When w-Zn₀.₆₇Mg₀.₃₃O with 12.5% La and 6.25% compensating vacancies on the cation sublattice (fully relaxed, single Zn₂₃Mg₁₆La₆O₄₈ SQS, single domain) is calculated with DFT-LDA (remark: not checked against measurements), the piezoelectric stress constant e33 is 1.54 C/m², the piezoelectric stress constant e31 is -0.10 C/m², the piezoelectric stress constant e15 is -0.35 C/m² and the e31,f is -0.88 C/m².